CoSi2 in Fm-3m, stoichiometric composition; r2SCAN + transition-state theory with r2SCAN vibrations (remark: this method missed its lab check on diffusion in compounds; a lower path may exist); Arrhenius activation energy of the Co net-transport diffusion coefficient (not the tracer one) at 300 °C: 3.31 eV; activation volume for net-transport (non-tracer) diffusion of Co: 0.33 atomic volumes